Calculated properties

According to r2SCAN, trigonal Pt8Ag in P-31m has a calculated bandgap energy of 0.0 eV.
According to HSE06, AgS2 in P21/c has a calculated bandgap energy of 2.1 eV.